With r2SCAN, we obtain for a manganese–boron defect pair (MnGa–BGa) in GaN (gallium nitride) (charge -1, C1 symmetry, local vibrational mode: the 4th highest of 7, mainly a stretch of N-B, in a phonon gap) (remark: its lab check passed, but had no case like this) an isotopic shift in harmonic frequency on replacing ¹⁴N with ¹⁵N at a site 1.71 Å from the defect's B of -6.2 cm-1.